Computed values

Task: estimate the HSE06 result for the (101) surface of AgCuIn2S4 (silver copper indium sulfide) (I-4) (outermost layer S, subsurface In, from the bulk band edges).
Answer: electron affinity 4.9 eV

Q: What does HSE06 give for perovskite CsCdF3(110) (outermost layer a half-occupied layer of F, subsurface CsCdF, from the bulk band edges)?
A: The electron affinity is 3.3 eV.

Task: estimate the HSE06 result for the (01-12) surface of Ba4ZrO6 (barium zirconium oxide) (R-3c) (outermost layer O, subsurface Ba, from the bulk band edges).
Answer: electron affinity 0.7 eV

Task: estimate the r2SCAN result for β-CdP2(101) (outermost layer CdP, subsurface P, from the bulk band edges).
Answer: electron affinity 3.6 eV

Q: What does r2SCAN give for Sr2Ag2NiO2Se2(103) (I4/mmm) (outermost layer NiO, subsurface SrAg, from the bulk band edges)?
A: The electron affinity is 3.8 eV.

Task: estimate the r2SCAN+U result for the (100) surface of Ba2Ti6O13 (barium titanium oxide) (C2/m) (outermost layer a half-occupied layer of O, subsurface Ba, from the bulk band edges).
Answer: electron affinity 2.1 eV

Task: estimate the r2SCAN result for cubic double perovskite Sr2GaSbO6(111) (outermost layer a half-occupied layer of Ga, subsurface SrO3, from the bulk band edges).
Answer: electron affinity 3.1 eV

Task: estimate the HSE06 result for the (10-11) surface of Ba3SrIrO6 (barium strontium iridium oxide) (R-3c) (outermost layer a half-occupied layer of Ba, subsurface O, from the bulk band edges) (remark: The ionisation energy lies outside the usual range, so it may be wrong).
Answer: electron affinity 2.8 eV

Q: What does HSE06 give for the (10-10) surface of K6Na3AlSb4 (potassium sodium aluminum antimonide) (P63/mmc) (outermost layer Na, subsurface Al, from the bulk band edges)?
A: The electron affinity is 1.6 eV.

Task: estimate the r2SCAN+rVV10 result for the (0001) surface of HgP2 (mercury phosphide) (P63/mmc) (outermost layer P, subsurface P, from the bulk band edges).
Answer: electron affinity 4.7 eV

Q: What does HSE06 give for the (010) surface of Sr2MnZrS5 (strontium manganese zirconium sulfide) (Cmc21) (outermost layer a half-occupied layer of S, subsurface MnS, from the bulk band edges)?
A: The electron affinity is 5.0 eV.

Task: estimate the r2SCAN result for the (111) surface of Zn2SnO4 (zinc tin oxide) (Cmmm) (outermost layer 2 O, subsurface Zn, from the bulk band edges).
Answer: electron affinity 5.1 eV
As measured, Zn2SnO4 (Fd-3m) has an electron affinity of 4.1 eV.

Q: What does r2SCAN give for the (111) surface of K2HfF6 (Fm-3m) (ending in KF3 over Hf, from the bulk band edges)?
A: The electron affinity is 0.8 eV.

Q: What does HSE06 give for scheelite CaWO4(101) (outermost layer CaO, subsurface O, from the bulk band edges)?
A: The electron affinity is 1.5 eV.

Task: estimate the r2SCAN+rVV10 result for the (110) surface of Ba4Ga4SnSe12 (P-421c) (ending in Se over Ga, Se and Se, from the bulk band edges).
Answer: electron affinity 3.8 eV

Task: estimate the HSE06 result for ordered CuGa0.5Al0.5S2(101) (I-4) (outermost layer Cu, subsurface S, Cu, S and Ga, from the bulk band edges).
Answer: electron affinity 3.4 eV

Q: What does HSE06 give for Na2Ba2B10O17(OH)2(201) (C2) (outermost layer a half-occupied layer of Na2O2, subsurface B, from the bulk band edges)?
A: The electron affinity is 0.5 eV.

Q: What does HSE06 give for ordered Cd0.75Zn0.25Se(110) (P-43m) (outermost layer Se, subsurface 2 Cd, from the bulk band edges)?
A: The electron affinity is 4.6 eV.

Task: estimate the r2SCAN result for YCrO4F(110) (C2/m) (outermost layer a half-occupied layer of O, subsurface a half-occupied layer of O and Cr, from the bulk band edges).
Answer: electron affinity 6.0 eV

Q: What does r2SCAN+rVV10 give for ZnAlSbTe(11-20) (R3m) (outermost layer ZnAlSbTe, subsurface ZnAlSbTe, from the bulk band edges)?
A: The electron affinity is 3.5 eV.

Task: estimate the r2SCAN+U result for the (001) surface of MgV4O10 (magnesium vanadium oxide) (P-1) (outermost layer a half-occupied layer of Mg, subsurface O, from the bulk band edges).
Answer: electron affinity 4.8 eV

Q: What does HSE06 give for Nowotny–Juza LiZnN(311) (outermost layer a half-occupied layer of Li, subsurface Zn, from the bulk band edges)?
A: The electron affinity is 1.9 eV.

Task: estimate the r2SCAN+U result for the (023) surface of FeTi2O5 (iron titanium oxide) (Cmcm) (outermost layer O, subsurface O, O and O, from the bulk band edges).
Answer: electron affinity 4.0 eV

Q: What does HSE06 give for the (110) surface of LiSr2Fe2N3 (lithium strontium iron nitride) (C2/c) (outermost layer a half-occupied layer of N, subsurface LiSrFe, from the bulk band edges)?
A: The electron affinity is 1.4 eV.